DFT results

* transition state of the gas-phase reaction MoH2Cp2 + Si(NH2)(OSiH3)3 → MoH(NHSi(OSiH3)3)Cp2 + H2, singlet path; second reactant: a molecular model of an amino group on oxide; surface modeled: silicon oxynitride: ωB97X-D3(BJ) length of the forming H–H bond 0.98 angstrom, Mayer bond order of the nascent H–H bond 0.48
* encounter complex in the gas-phase protolytic reaction of AlH(CH₃)₂ with CH₃SH yielding Al(CH₃S)(CH₃)₂ and H₂, singlet: ωB97X-D3(BJ) interatomic distance for the H-H bond made in the reaction 3.04 angstrom, H–H Mayer bond order (bond formed in the reaction) 0.00
* reactant complex of the gas-phase protolysis TaHCp2Cl2 + HCl → TaCp2Cl3 + H2, singlet: ωB97X-D3(BJ) interatomic distance for the H-H bond made in the reaction 2.28 angstrom, H–H Mayer bond order (bond formed in the reaction) 0.00